Simulation summary

r²SCAN+rVV10 gives MnBi2K3Se6 (C2/m, No. 12) a ΔEf of -0.9 eV atom⁻¹. r²SCAN gives D019 Co3Pt (P63/mmc) a cobalt 3d density of states at the Fermi energy per eV per cobalt atom of 0.47 and a platinum 5d density of states at the Fermi energy per eV per platinum atom of 0.16.